When tetragonal MgAgCu2 (P4/mmm, tetragonal) is calculated with HISS, the calculated energy gap is 0.00 eV.
We ran DFT-PBEsol on orthorhombic Ba2CdO3 (Immm, orthorhombic) and found that its calculated energy gap is 0.65 eV.
We ran r2SCANh on orthorhombic ScIn2N3 (Immm, orthorhombic) and found that its calculated energy gap is 1.95 eV.
When monoclinic Ba2N2Br (C2/c, monoclinic) (-1.6% uniaxial strain along [100]) is calculated with hybrid DFT (HSE06), the calculated energy gap is 0.00 eV.
We ran DFT (r2SCAN) on In7Sb2 (P-31m) and found that its calculated energy gap is 0.00 eV.
When trigonal B2Al4P3As3 (P3m1, trigonal) is calculated with hybrid DFT (HSE06), the calculated energy gap is 1.10 eV.
We ran DD-RSH-CAM on tetragonal ordered Cs0.25Rb0.5K0.25H (P4/mmm, tetragonal) (-4.5% biaxial strain in the (001) plane) and found that its calculated energy gap is 4.83 eV.
When tetragonal AgCu2GaO4 (I-42m, tetragonal) is calculated with HISS, the calculated energy gap is 2.95 eV.
We ran sX-LDA on tetragonal SiS2 (I-42d) (-1.6% biaxial strain in the (100) plane) and found that its calculated energy gap is 3.61 eV.
When monoclinic NaSbOCl4 (C2/m, monoclinic) is calculated with LDA+U, the calculated energy gap is 0.90 eV.
We ran hybrid DFT (HSE06) on trigonal LaAu2InO4 (P-3m1, trigonal) and found that its calculated energy gap is 1.39 eV.
When orthorhombic W4SiC3 (Fmm2, orthorhombic) is calculated with OFR2, the calculated energy gap is 0.00 eV.
We ran hybrid DFT (HSE06) on CdZnS2 (P3m1) (+1% biaxial strain in the (0001) plane) and found that its calculated energy gap is 2.33 eV.
We ran HSEsol on rhombohedral ordered In0.2Al0.8As0.8Sb0.2 (R3m, rhombohedral) and found that its calculated energy gap is 1.23 eV.
When tetragonal ordered Pd3AuZn1.5Cd0.5 (I4mm, tetragonal) is calculated with TM, the calculated energy gap is 0.00 eV.
We ran r2SCAN+rVV10 on stannite Ag2CdSnSe4 (remark: doubtful: the gap is so narrow that the bands may be crossed or inverted) and found that its calculated energy gap is 0.14 eV.
We ran N12-SX on SnGeSe4 (C2/m) and found that its calculated energy gap is 0.82 eV.
When orthorhombic Pb3O4 (Pbam, orthorhombic) (+1.5% uniaxial strain along [010]) is calculated with r2SCANh, the calculated energy gap is 1.90 eV. In experiments on unstrained Pb3O4 (red lead, P42/mbc), the band gap is 2.25 eV.
When tetragonal KNa2VO4 (I-42m, tetragonal) is calculated with r2SCAN+D3(BJ), the calculated energy gap is 4.32 eV.
We ran HSEsol on orthorhombic HfZr2Co3Zn3In3 (Imm2, orthorhombic) (+1.5% biaxial strain in the (001) plane) (remark: doubtful: the gap is so narrow that the bands may be crossed or inverted) and found that its calculated energy gap is 0.12 eV.
We ran DD-r2SCANH on ZnAsS3 (C2/m) (+1.5% biaxial strain in the (001) plane) and found that its calculated energy gap is 2.86 eV.
We ran DFT-PBEsol on cubic LiVOsSn (F-43m, cubic) (remark: doubtful: the gap is so narrow that the bands may be crossed or inverted) and found that its calculated energy gap is 0.14 eV.
When rhombohedral Hf2Pt3Al (R-3m, rhombohedral) is calculated with DFT-PBEsol, the calculated energy gap is 0.00 eV.
When Ta3W4Ti (Pmm2) is calculated with hybrid DFT (HSE06), the calculated energy gap is 0.00 eV.
We ran DFT (r2SCAN) on tetragonal Rb5KO2Te (P4/mmm, tetragonal) and found that its calculated energy gap is 0.41 eV.
When cubic Y2AgSn (Fm-3m, cubic) is calculated with rev-vdW-DF2, the calculated energy gap is 0.00 eV.
We ran B3PW91 on triclinic In2Si2S3O3 (P1, triclinic) (+1% uniaxial strain along [001]) and found that its calculated energy gap is 3.09 eV.
We ran DD-r2SCANH on orthorhombic ordered Rb0.5K0.5Sr0.75Ca0.25As (Fmm2, orthorhombic) and found that its calculated energy gap is 2.13 eV.
We ran HISS on CoMo3 (Immm) (+1% uniaxial strain along [001], other dimensions held) and found that its calculated energy gap is 0.00 eV.
When α-cristobalite SiO2 (P41212, tetragonal) (+2% biaxial strain in the (100) plane) is calculated with hybrid DFT (HSE06), the calculated energy gap is 7.33 eV. Measurements on unstrained SiO2 (amorphous, fused silica) find a band gap of 8.9 eV.
When trigonal Ge2Y2S5 (P-3m1, trigonal) is calculated with hybrid DFT (HSE06), the calculated energy gap is 1.40 eV.
When CuAu-I Ga0.5Al0.5As (at 8 GPa) is calculated with hybrid DFT (HSE06), the calculated energy gap is 1.96 eV.